Simulation summary

SrPt2Zn3 [Cmcm] by PET-OMat-S (machine-learned potential) => energy of formation -0.6 eV per atom
TiSiGe [Fdd2], +3% strain along [100], no Poisson relaxation by optB88-vdW => density of states within about 0.2 eV of the Fermi level 0.367 states/eV per atom
Sr2AuAsO6 [C2/m], (010)-plane biaxial strain: -1.5% by DFT (LDA) => calculated band gap 1.5 eV
Sn3Si4C2Ge5 [R3m] by rSCAN => density of states within about 0.4 eV of the Fermi level 0.147 states/eV per atom
Fe2Co5Ni [I4/mmm] by DFT-PBEsol (remark: without LO-TO splitting) => top optical phonon 307 cm⁻¹
MnTiVO4 [Cm] by DFT-PBEsol (remark: not the ground state) => net moment 0.9 μB per atom
Ce2ZnNiN [P4/mmm] by DFT-PBEsol => density 7.830 g/cm³, mean distance to the nearest neighbour 2.353 Å, lattice constant a 4.748 Å, lattice constant c 3.936 Å, mean distance from the Zn site to its 2 nearest neighbours 1.968 Å
simple cubic Sb by PET-OMAD-S (machine-learned potential) => bulk modulus 62 GPa [expt.: Sb (trigonal, R-3m): bulk modulus 40.4 GPa (single crystal, 295 K, Reuss value from single-crystal elastic constants)]
Pt3Rh3Al2 [Pmmm], at the lattice parameters of Pt3Cu3Al2 by DFT-r2SCAN => mean distance to the nearest neighbour 2.612 Å, mean distance from the Rh site to its 12 nearest neighbours 2.668 Å
TiMoCo5Pt [Pmm2] by DFT-r2SCAN => bulk modulus 263 GPa
NiAlCl6 [C2/m], (100) biaxial strain, ε_∥ = +4.5%, ε_⊥ = 0 by optPBE-vdW => density of states within about 0.4 eV of the Fermi level 0.335 states/eV per atom, spin polarisation near the Fermi level 79.45 %, largest spin moment on one atom 0.685 μB
AlIrLi2 [I4/mmm] by SG4 => energy of formation -0.3 eV per atom
Zr3PdNiCuAl3 [P-6] by DFT-PBEsol => bulk modulus 142 GPa
Cu2HgPbSeTe3 [Cm] by DFT-r2SCAN => volume 30 Å³ per atom
Sc4AsSe4 [C2/m], at the lattice parameters of Sc4AsTe4 by DFT-PBEsol => elastic Debye temperature 294.7 K
TaNb3Mo3Al [R3], (11-20)-plane biaxial strain: +1.5% by DFT-r2SCAN => lattice constant c 9.005 Å, density 9.414 g/cm³, mean distance to the nearest neighbour 2.631 Å, shortest distance from Mo to its first shell of neighbours 2.549 Å, longest distance from Mo to its first shell of neighbours 3.211 Å, strain normal to the (11-20) plane -1.314 %